Simulation summary

compound; symmetry; system; functional; remark; result
tetragonal SrTiO3; #140; platinum on the titanium site, charge +1, spin 1/2, about C1 symmetry, nucleus: Pt with 6 O at 1.93 to 1.99 Å, part of the defect and with the most spin; r²SCAN on HSE06 geometries; "transition-metal guests' couplings missed their lab check; much of the isotropic part may be the PAW potential's error; some of the distortion may be the host's own; the orbital term is left out, and may be large; in a test radical the isotropic part was over 25% off the all-electron value"; average of the three principal values of the ¹⁹⁵Pt hyperfine tensor -455 MHz
α-cristobalite SiO2(101) with 4.9 single silanols per nm²; -; reaction O-H* + ZnMe2 → O-ZnMe* + CH4 (first ligand exchange), 1.63 nm² cell; transition-state theory on HSE06-D3(BJ)//r²SCAN+rVV10; r2SCAN+rVV10 missed its lab check on barriers; "log_10 k(300 °C) for barrier crossing by the adsorbed reactant (k in s⁻¹) 7.5; log_10 k(400 °C) for barrier crossing by the adsorbed reactant (k in s⁻¹) 8.2"
glassy Na2Si2O5; -; one H2O molecule, at one cell's bottleneck, in a ring of 4 Na, 2 Si and 6 O atoms, centred 1.94 Å from the nearest atom of the undisturbed glass, closest contact H to O 1.48 Å, at the transition state; r²SCAN+rVV10; "a learned potential made the glass; bonds of the glass change; for the intact gas, which may also react with the glass; one of the path's saddles is unconfirmed, so the barrier may be too low; a lower path may be missing"; "net Bader charge on the molecule -0.08 e; longest molecular bond length 1.027 Å; displacement of the most displaced atom of the amorphous host 0.75 Å; ΔE_strain of the amorphous host 0.75 eV"
amorphous indium-gallium oxide (1:2 In:Ga); -; "O atom (neighbours Ga at 1.82 Å (which has 4 O), Ga at 1.85 Å (4 O), In at 2.16 Å (6 O); 3.89 Å from the defect) at an O vacancy (charge +2; the missing O was bonded to 1 In and 2 Ga; nearest metals Ga at 2.1 Å, Ga at 2.2 Å, In at 2.9 Å, In at 3.3 Å and Ga at 3.4 Å), 1 eV broadening, energy scale calibrated to ZnO's measured peak"; r²SCAN with a full core hole; "not checked against measurements; a learned potential made the glass"; "σ_peak (O K-edge absorption, 1st of 4 peaks) 1.25 Mb; O K-edge XAS intensity at the top of peak 2 of 4 (as a cross section) 0.84 Mb; photoabsorption cross-section σ at the 3rd of 4 O K-edge peaks 0.80 Mb; absolute height of the 4th of 4 oxygen K-edge XAS peaks 0.81 Mb"
baddeleyite-type HfO2; -; carbon on the oxygen site adjacent to tin on the hafnium site, on the O site with 4 Hf neighbours at a mean 2.20 Å, net spin 2 μB at charge 0 and 1 μB at charge -1, in a metastable form at charge 0; DD-r²SCAN; "one charge is never the lowest (negative U); such values missed their lab check"; PL FWHM (0 K, electron capture, initial charge 0) 0.51 eV
dissociation of adsorbed C2 into 2 C adatoms on Al/Co-terminated CoAl(110); -; -; RPBE//rev-vdW-DF2; "not checked against measurements; the program warned about an electronic state"; reaction energy at infinite separation of the adsorbed species -0.20 eV
(10-10) surface of β-Si3N4 terminated by NH2 (4.5 nm⁻²) and NH (4.5 nm⁻²); -; "etch step (*N)2Si(OH)2 + H2O(g) → (*N)Si(OH)3 + *NH (H2O breaking the Si-N back bond; once the site has reacted with 1 H2O), 1.32 nm² cell"; transition-state theory on rev-vdW-DF2//r²SCAN+rVV10; "r2SCAN+rVV10 missed its lab check on barriers; a lower path may exist"; "log10 of the reaction rate per free site in s⁻¹ from the gas phase at 1 Torr and 25 °C -23.8; log10 of the reaction rate per free site in s⁻¹ from the gas phase at 1 Torr and 250 °C -12.8; log10 of the reaction rate per free site in s⁻¹ from the gas phase at 1 Torr and 600 °C -6.9; log10 of the forward rate constant (s⁻¹) at 25 °C, starting from the adsorbed reactant -23.3; log10 of the forward rate constant (s⁻¹) at 250 °C, starting from the adsorbed reactant -8.3; log10 of the forward rate constant (s⁻¹) at 600 °C, starting from the adsorbed reactant -0.3"
4H-SiC; #186; lanthanum on the silicon site, 4H polytype, quasi-cubic (k) Si site, neutral, 1 unpaired electron, 1e20 defects/cm³, averaged over directions; HSE06 (partly with r²SCAN force constants) + T-matrix and Boltzmann transport; "the same calculation in r2SCAN missed its lab check; leaves out scattering by the defect's spin or reorientation; from a small supercell, whose images affect the defect strongly; the force constants are rough"; "phononic thermal conductivity kph at 200 K 151 W m⁻¹ K⁻¹; phononic thermal conductivity kph at 400 K 101 W m⁻¹ K⁻¹; phononic thermal conductivity kph at 600 K 77.8 W m⁻¹ K⁻¹"
molybdenum sulfide MoS2; -; lattice S atom given an initial recoil energy, 2H polytype, bonded to 3 Mo, 150-atom cell at 0 K, at r2SCAN+rVV10's lattice, kicked along [-1 0.24 0.76 0.03], 38° from pointing at a bonded neighbour, on a line that passes 0.9 Å from the S atom 3.0 Å ahead; r²SCAN molecular dynamics; "not checked against measurements; from the kinematics of one head-on collision with a free atom"; "minimum incident Xe ion energy to transfer the threshold displacement energy (any surviving defect) 28.5 eV; E_min of electrons to transfer Ed (any surviving defect) 217 keV"
amorphous Ta2O5 with 4.7 OH per nm²; -; "Hf atom (in C4H12HfN2; bonded to 2 N, and to 3 O of the surface) of the adsorbed product of the step O-H* + O-Hf(NMe2)3* → (O)2Hf(NMe2)2* + HNMe2 (earlier: Hf(NMe2)4 binds at O-H and loses NMe2 as HNMe2), coverage 0.79 per nm²"; HSE06 ΔSCF on r²SCAN+rVV10 geometries; "its lab check passed, but had no case like this; one small patch, and a learned potential made the glass; the surface is metastable, as it has a lower form; its calibration, in a metal, may not carry over; the product may have lower forms; less sure for a transition metal in a compound"; binding energy Eb of the hafnium 4f7/2 level with respect to the vacuum level of the surface without adsorbates (calibrated to one measured line) 20.52 eV
bare (10-10) surface of AlN; -; "band of the antisymmetric N-C stretch of CH3 bonded to N (mixed with the rock of CH3 bonded to N; the 3rd highest in wavenumber of 3 such; 2 modes per cell) at the reacting site after the step Hf(NMe2)4 → Hf(NMe2)3* + NMe2*, 0.9 nm² cell"; r²SCAN+rVV10; the product may have lower forms; "lower end of the band's harmonic frequency range 1045 cm⁻¹; harmonic vibrational frequency of the band's highest mode 1064 cm⁻¹"
adsorbate-free Ge(100) with buckled Ge-Ge dimers in a p(2×2) arrangement; -; Cl atom (bonded to B, and to Ge of the surface) of intact adsorbed BCl3, coverage 0.78 per nm²; r²SCAN+rVV10; "partly dissociated, with a bond stretched by over 18%; at best metastable, as a reacted form is lower"; "d(Cl–B) 2.13 Å; chlorine–germanium bond distance to the surface 2.43 Å; Δz above the uppermost heavy atom of the adsorbate-free surface 1.5 Å"
diamond cubic Si; #227; substitutional gallium impurity adjacent to the manganese interstitial, charge 0, spin 2, about Cs symmetry, nucleus: Si with 3 Si at 2.34 to 2.39 Å, 1 Ga at 2.45 Å and 1 Mn at 2.77 Å, 2.77 Å from the atom with the most spin; PBEsol on HSE06 geometries; the isotropic part lacks core polarization; "isotropic ²⁹Si hyperfine parameter A_iso -5.66 MHz; ²⁹Si anisotropic hyperfine parameter b (with A∥ = a + 2b) -1.23 MHz"
gas-phase oxidative addition Rh(EtCp)(CO) + CH4 → RhH(EtCp)(CH3)(CO); -; -; ωB97X-D3(BJ); -; "interatomic distance of the former C–H bond in the product 2.36 Å; C-H Mayer BO (cleaved bond, product) 0.05; length of the newly formed Rh–C bond in the product 2.08 Å; Mayer's bond order for the new rhodium-carbon bond in the reaction product 0.96; length of the newly formed Rh–H bond in the product 1.54 Å; Mayer's bond order for the new rhodium-hydrogen bond in the reaction product 0.86"
baddeleyite (ZrO2); -; carbon on the oxygen site adjacent to silicon on the zirconium site, charge -1, spin 1/2, on the O site with 4 Zr at a mean 2.21 Å, about C1 symmetry, nucleus: Zr with 6 O at 2.07 to 2.31 Å and 1 C at 2.57 Å, 2.57 Å from the atom with the most spin; r²SCAN on HSE06 geometries; "this charge is never the stable one; the isotropic part is numerically unsure by about 3 MHz; the isotropic part lacks core polarization; in a test radical the isotropic part was over 25% off the all-electron value"; a_iso(⁹¹Zr) -8.40 MHz
rock salt GaN with Zn on 12.5% of the cation sites and Ge on 12.5% of the cation sites; -; stress-free, one quasi-random Ga36Zn6Ge6N48 cell; DFT (r2SCAN); the same calculation in r2SCAN+rVV10 missed its lab check; energy difference from the wurtzite phase, E − E_wurtzite 867.1 meV per formula unit